We ran DFT-r2SCAN on Cs2Rb2HgSb2 in R-3m (on the lattice of Cs2K2HgSb2) and found that its theoretical band gap is 1.08 eV.
We ran SCAN0 on WSr3S6 in C2/m and found that its theoretical band gap is 1.88 eV.